Simulation summary

- V8Ir in I4/mmm, (110) surface, 12.6 Å film: r2SCAN E_vac − EF 4.85 eV
- Ti2Pd3 in No. 63, (110) surface, 17.8 Å slab: PBEsol E_vac − EF 3.98 eV